Computed values

1. SSe₄Zn₅ (#160): r2SCAN crystallographic density Dx 5.07 g cm⁻³, E_compound − E_competing phases 8 meV per atom, cohesive energy per atom 2.91 eV/atom
2. Mo₂₄PtW₇(210) surface (#225): PBEsol surface energy σ 3.46 J/m^2
3. Hf₆In₂N (#164): r2SCAN bulk modulus B0 128 GPa
4. As₂Ir₂La(101) surface (#129): r2SCAN+rVV10 work function Φ 2.91 eV
5. Ga₃₁O₄₈Sb(210) surface (#1): r2SCAN surface energy σ 1.25 J/m^2
6. Ag₁₈CuN₆O₁₈Se₅ (#143): r2SCAN bulk modulus B0 64 GPa
7. Ta2V3C4 (C2/m), dilute Si solute: LDA C-site substitutional solution enthalpy of Si 1.95 eV, ΔH_sol(Si on C site) at saturation 3.23 eV, misfit volume of substitutional silicon on the carbon sublattice 9.4 Å^3
8. OScTi (#129): r2SCAN cell volume per atom 13.4 A^3/atom
9. BaGe (Pnma): r2SCAN+rVV10 formation enthalpy -0.73 eV/atom
10. Nb6InBi (Pm-3), (312) surface: r2SCAN surface energy σ 1.93 J/m^2
11. BeCaO₂ (#19): r2SCAN calculated energy gap 5.87 eV
12. AlCCrV (#164): r2SCAN bulk modulus B0 162 GPa; vs expt.: AlCCrV (MAX 211, P63/mmc): bulk modulus = 219 GPa (anvil cell compression)
13. Ba₂₄O₃₆RuZr₅ (#147): r2SCAN shear modulus 39 GPa, Young's modulus 102 GPa
14. Cu₅Ga₂Pd(021) surface (#55): r2SCAN surface energy σ 1.45 J/m^2
15. CGe₃Tb₅(112̄0) surface (#193): r2SCAN surface energy σ 1.18 J/m^2
16. AsP₃Sn₂Zn₂ (#5): HSE06 calculated energy gap 1.46 eV
17. NbSi₃Ta₄ (#140): r2SCAN formation enthalpy -0.63 eV/atom
18. BiScTe₃ (#160): HSE06 calculated energy gap 1.31 eV
19. molybdic oxide (#60): HSE06 formation enthalpy -1.88 eV/atom; vs expt.: MoO3 (orthorhombic, Pnma): formation enthalpy = -1.93 eV/atom (298 K)
20. AgI₄LiMg (#82): HSE06 B (HSE06) 10 GPa, shear modulus (HSE06) 5 GPa, HSE06 Young's modulus 13 GPa
21. GaLa₃MnS₇ (#173), neutral V_Ga: r2SCAN net magnetic moment of the vacancy supercell relative to the pristine supercell 1 μ_B
22. B2 GaRh(211) surface: r2SCAN surface energy σ 1.49 J/m^2
23. FeO₈P₂Zn₂ (#14): r2SCAN+U bulk modulus B0 79 GPa
24. Cu₃NiTi₈(001) surface (#123), another cut: r2SCAN surface energy σ 1.88 J/m^2